An In atom (bonded to 5 O and 1 H; to 5 O without the defect; 1.95 Å from the defect) at interstitial H (charge -1; as H on metal; nearest metals Zn at 1.7 Å, In at 2.0 Å, Ga at 2.4 Å, Zn at 3.0 Å and Ga at 3.1 Å) in amorphous InGaZnO4 quenched at 3 K/ps was studied in r²SCAN (remark: such values missed their lab check, which had only other elements; a learned potential made the glass; usually not the lowest form at this charge; the sign means little, as η is near 1), where its ¹¹⁵In C_Q equals 224 MHz and its quadrupolar asymmetry parameter ηQ equals 0.92.
An In atom (bonded to 5 O at 2.05 to 2.20 Å) in amorphous multicomponent oxide with In, Ga and Zn cations in a mole ratio of 10:1:1 (defect-free quenched configuration #1) was studied in r²SCAN with semicore states (remark: such values missed their lab check, which had only other elements; a learned potential made the glass), where its ¹¹⁵In C_Q equals -175 MHz.
An In atom (bonded to 6 O at 2.02 to 2.52 Å) in amorphous multicomponent oxide with In, Ga and Zn cations in a mole ratio of 3:1:2 (defect-free quenched configuration #1) was studied in r²SCAN (remark: such values missed their lab check, which had only other elements; a learned potential made the glass), where its ¹¹⁵In C_Q equals -254 MHz and its quadrupolar asymmetry parameter ηQ equals 0.40.
Within LAK on r²SCAN geometries, an In atom (bonded to 6 O; 2.86 Å from the defect) at interstitial H (charge -1; as a hydroxyl; nearest metals In at 2.6 Å, In at 2.7 Å, In at 2.7 Å, In at 2.8 Å and In at 2.9 Å) in In2O3 with an amorphous structure (remark: such values missed their lab check, which had only other elements; a learned potential made the glass; it may ionize in a larger cell; metals trap two of the electrons, and in HSE06 such forms are almost never as stable as charge +1) is found to have a ¹¹⁵In C_Q of 281 MHz.
Within r²SCAN with semicore states, an In atom (bonded to 6 O at 2.15 to 2.48 Å) in amorphous multicomponent oxide with In, Ga and Zn cations in a mole ratio of 2:2:1 (defect-free quenched configuration #7) (remark: such values missed their lab check, which had only other elements; a learned potential made the glass; the sign means little, as η is near 1) is found to have a ¹¹⁵In C_Q of 194 MHz.
Within LAK on r²SCAN geometries, an In atom (bonded to 6 O at 2.18 to 2.27 Å) in amorphous multicomponent oxide with In, Ga and Zn cations in a mole ratio of 4:2:3 (defect-free quenched configuration #6) (remark: such values missed their lab check, which had only other elements; a learned potential made the glass) is found to have a ¹¹⁵In C_Q of 114 MHz.
Within r²SCAN, an In atom (bonded to 6 O; 3.04 Å from the defect) at an O vacancy holding two H (charge +2; as one H on metal and a hydroxyl; the missing O was bonded to 3 In and 1 Zn; nearest metals In at 2.1 Å, In at 2.1 Å, In at 2.6 Å, Zn at 2.7 Å and In at 3.6 Å) in amorphous multicomponent oxide with In, Ga and Zn cations in a mole ratio of 5:1:3 (remark: such values missed their lab check, which had only other elements; a learned potential made the glass; includes a lasting rearrangement of the glass) is found to have a ¹¹⁵In C_Q of -231 MHz and a quadrupolar asymmetry parameter ηQ of 0.52.
An In atom (bonded to 6 O; 2.89 Å from the defect) at interstitial H (charge -1; as H on metal; nearest metals In at 1.8 Å, In at 2.0 Å, In at 2.9 Å, In at 3.0 Å and Ga at 3.0 Å) in amorphous In-Ga-Zn oxide (In:Ga:Zn = 4:1:1) was studied in r²SCAN (remark: such values missed their lab check, which had only other elements; a learned potential made the glass; usually not the lowest form at this charge), where its ¹¹⁵In C_Q equals -175 MHz and its quadrupolar asymmetry parameter ηQ equals 0.64.
Within HSE06 on r²SCAN geometries, an In atom (neighbours O at 2.06, 2.07, 2.13, 2.28 and 2.62 Å; nearest metal Zn at 3.10 Å; 2.89 Å from the defect) at interstitial H (charge +1; as a hydroxyl; nearest metals Zn at 2.4 Å, Zn at 2.5 Å, Zn at 2.7 Å, Ga at 2.9 Å and In at 2.9 Å) in amorphous multicomponent oxide with In, Ga and Zn cations in a mole ratio of 1:3:6 (remark: such values missed their lab check, which had only other elements; a learned potential made the glass; the sign means little, as η is near 1) is found to have a ¹¹⁵In C_Q of -381 MHz and a quadrupolar asymmetry parameter ηQ of 0.91.
An In atom (bonded to 6 O; 3.98 Å from the defect) at an O vacancy holding one H (charge +1; as H on metal; the missing O was bonded to 1 In and 3 Zn; nearest metals In at 2.0 Å, Zn at 2.1 Å, Zn at 2.2 Å, Zn at 2.7 Å and Zn at 3.2 Å) in amorphous In-Ga-Zn oxide (In:Ga:Zn = 3:1:1) was studied in r²SCAN (remark: such values missed their lab check, which had only other elements; a learned potential made the glass), where its ¹¹⁵In C_Q equals 233 MHz and its quadrupolar asymmetry parameter ηQ equals 0.88.
Within r²SCAN, an In atom (with a share of the trapped electrons; neighbours O at 2.16, 2.26, 2.28, 2.34 and 2.65 Å; nearest metal Ga at 2.59 Å; 4.85 Å from the defect) at interstitial H (charge -1; as a hydroxyl; nearest metals Zn at 2.3 Å, Ga at 2.5 Å, Ga at 2.5 Å, Zn at 2.6 Å and Zn at 2.8 Å) in amorphous In-Ga-Zn oxide (In:Ga:Zn = 2:1:2) (remark: such values missed their lab check, which had only other elements; a learned potential made the glass; metals trap two of the electrons, and in HSE06 such forms are almost never as stable as charge +1; the sign means little, as η is near 1) is found to have a ¹¹⁵In C_Q of 269 MHz and a quadrupolar asymmetry parameter ηQ of 0.90.
An In atom (neighbours O at 2.05, 2.11, 2.16, 2.17 and 2.18 Å; nearest metal Zn at 3.06 Å; 2.52 Å from the defect) at interstitial H (charge +1; as a hydroxyl; nearest metals In at 2.5 Å, Ga at 2.7 Å, In at 2.7 Å, In at 2.8 Å and In at 3.1 Å) in amorphous In-Ga-Zn oxide (In:Ga:Zn = 2:1:1) was studied in HSE06 on r²SCAN geometries (remark: such values missed their lab check, which had only other elements; a learned potential made the glass; the sign means little, as η is near 1), where its ¹¹⁵In C_Q equals 318 MHz and its quadrupolar asymmetry parameter ηQ equals 0.90.
An In atom (bonded to 6 O; 2.64 Å from the defect) at interstitial H (charge -1; as a hydroxyl; nearest metals Ga at 2.4 Å, In at 2.5 Å, Ga at 2.6 Å, In at 2.6 Å and In at 2.7 Å) in amorphous indium gallium oxide with an atomic In:Ga ratio of 2:1 was studied in r²SCAN (remark: such values missed their lab check, which had only other elements; a learned potential made the glass; metals trap two of the electrons, and in HSE06 such forms are almost never as stable as charge +1), where its ¹¹⁵In C_Q equals -435 MHz and its quadrupolar asymmetry parameter ηQ equals 0.10.
Within r²SCAN, an In atom (bonded to 6 O; 3.08 Å from the defect) at interstitial H (charge -1; as H on metal; nearest metals Zn at 1.6 Å, In at 2.3 Å, In at 2.5 Å, Zn at 2.8 Å and In at 3.1 Å) in amorphous In-Zn oxide (In:Zn = 1:2) (remark: such values missed their lab check, which had only other elements; a learned potential made the glass; the structure isn't a minimum in HSE06; usually not the lowest form at this charge; includes a lasting rearrangement of the glass) is found to have a ¹¹⁵In C_Q of -173 MHz and a quadrupolar asymmetry parameter ηQ of 0.81.
An In atom (neighbours O at 2.05, 2.06, 2.08 and 2.09 Å; nearest metal In at 3.29 Å; 2.22 Å from the defect) at an O vacancy (charge +2; the missing O was bonded to 3 In and 1 Ga; nearest metals In at 2.2 Å, Ga at 2.3 Å, In at 2.5 Å, In at 2.6 Å and Ga at 3.8 Å) in amorphous indium gallium oxide with an atomic In:Ga ratio of 1:1 was studied in r²SCAN (remark: such values missed their lab check, which had only other elements; a learned potential made the glass), where its ¹¹⁵In C_Q equals 220 MHz and its quadrupolar asymmetry parameter ηQ equals 0.79.
An In atom (bonded to 5 O; 3.78 Å from the defect) at an O vacancy holding one H (charge +1; as H on metal; the missing O was bonded to 2 In and 2 Zn; nearest metals In at 2.1 Å, Zn at 2.2 Å, In at 2.5 Å, Zn at 2.7 Å and Zn at 2.7 Å) in amorphous indium zinc oxide with an atomic In:Zn ratio of 1:3 was studied in r²SCAN (remark: such values missed their lab check, which had only other elements; a learned potential made the glass), where its ¹¹⁵In C_Q equals 286 MHz and its quadrupolar asymmetry parameter ηQ equals 0.30.